Simulation summary

| compound | symmetry | functional | shear modulus G [GPa] | elastic modulus [GPa] |
|---|---|---|---|---|
| BC3Cl3O6 | R3 | r2SCAN+rVV10 | 3 | 7 |